zinc-blende SiGe [F-43m] | HSE06 hybrid DFT | calculated min. direct gap 2.182 eV
orthorhombic Sr2ZrPbO6 [No. 25] | HSE06 hybrid DFT | calculated min. direct gap 2.789 eV
monoclinic SnGeSeTe [No. 6], +1.6% uniaxial strain along [010], other dimensions held | HSE06@PBE | calculated min. direct gap 0.939 eV
rhombohedral HfZr3O8 [No. 166] | GGA-PBEsol | calculated min. direct gap 3.603 eV
tetragonal AgCuGa2Se4 [No. 82], -1% biaxial strain in the (001) plane | GGA-PBE | calculated min. direct gap 0.171 eV
monoclinic YGaAlN3 [No. 8], +1.5% uniaxial strain along [100] | HSE06@PBE | calculated min. direct gap 3.792 eV
rhombohedral KLiTa2O6 [No. 146], at 6 GPa | revPBE | calculated min. direct gap 3.017 eV
orthorhombic Ca3MgF8 [No. 65], -1% biaxial strain in the (010) plane | HSE06@PBE | calculated min. direct gap 8.772 eV
w-AlN, +3.6% biaxial strain in the (0001) plane | HSE06@PBE | calculated min. direct gap 4.767 eV; vs observed: unstrained AlN (wurtzite, P63mc): band gap = 6.28 eV (300 K)
SrTiO3 [R3m], +1.5% biaxial strain in the (11-20) plane | GLLB-SC (remark: doubtful: the cells may differ in a second way, such as a distortion that only some of them made, so their differences needn't come from the stated change) | calculated min. direct gap 4.697 eV; vs observed: unstrained SrTiO3 (cubic perovskite, Pm-3m): smallest direct gap = 3.75 eV (Γ-Γ)
Cd2ZnS2Se [P3m1], +2.25% biaxial strain in the (0001) plane, other dimensions held | DFT-LDA | calculated min. direct gap 0.459 eV
rhombohedral PbSi7C8 [No. 160], +0.5% biaxial strain in the (0001) plane | GFN1-xTB (tight binding) | calculated min. direct gap 2.423 eV
rhombohedral Li2ZrTeO6 [No. 146], +1.6% biaxial strain in the (0001) plane | PBE0 | calculated min. direct gap 5.584 eV
monoclinic Ga4Al4P3As5 [No. 6] | PW91 | calculated min. direct gap 1.104 eV
monoclinic Cu2InAlO4 [No. 10], +1.5% uniaxial strain along [010] | GGA-PBEsol | calculated min. direct gap 1.135 eV
Mg3Sb2 [Pn-3m] | GLLB-SC | calculated min. direct gap 1.622 eV